NH3-induced Si–Si bond breaking in the water-solvated silicon model cluster SiH3-SiH3, 1 M etchant, +3 explicit H2O, direct reaction, no adduct formed by ωB97M-V/C-PCM//B3LYP-D4 (remark: this method missed its lab check) => G(INT1) − G(separated reactants), bond-cleaved species with a new group at the center, 25 °C 130.8 kJ/mol, relative free energy of the bond-cleaved second intermediate bearing a new group on its center (25 °C, sum of isolated reactants set to zero) 110.6 kJ/mol, G(TS3, 2 H transfers) − ΣG(isolated reactants) at 25 °C 111.7 kJ/mol